DFT results

When a (10-10) slab of In₃Pt₂La₃ [P-62m, #189] (20.2 Å film) is calculated with r2SCAN+SOC (remark: doubtful: it includes the strain energy of another functional's geometry), the surface energy is 1.2 J/m2.